DFT results

Crystal & Space group & System & Method & Average outward displacement of the defect's nearest neighbors [Å] & Largest displacement of a host atom [Å] \\
\hline
Cu2GaInO4 & P-3m1, #164 & neutral missing copper atom, supercell size: 32 atoms & GGA-PBEsol & 0.066 & 0.115 \\
3R-MoS2 & - & neutral missing molybdenum atom, 36-atom simulation cell, -1% equibiaxial strain parallel to (0001) & rev-vdW-DF2 & -0.012 & 0.040 \\